First-principles data

Task: estimate the HSE06 on r²SCAN geometries result for an O atom (bonded to 1 In and 3 Zn; 3.80 Å from the defect) at an O vacancy (charge 0; the missing O was bonded to 3 In and 1 Ga; nearest metals In at 1.8 Å, In at 2.0 Å, In at 2.2 Å, Ga at 2.4 Å and Ga at 3.3 Å) in amorphous InGaZnO4 (remark: such values missed their lab check; a learned potential made the glass; the sign means little, as η is near 1).
Answer: ¹⁷O C_Q -1.43 MHz